MnFe₂Si (R-3m, #166), biaxial ε_∥ = +0.75%, (11-20) plane | DFT-PBE (remark: doubtful) | density of states within about 0.4 eV of the Fermi energy: 0.742 states/eV per atom | maximum atom-resolved spin moment: 2.570 Bohr magnetons | strain energy per atom: 1.652 meV atom⁻¹ | half-trace of the in-plane stress tensor (compression negative): 3.308 GPa
NaCuHfN₂ (P-4m2, #115) | DFT-HSE06 | computed direct band gap: 2.103 eV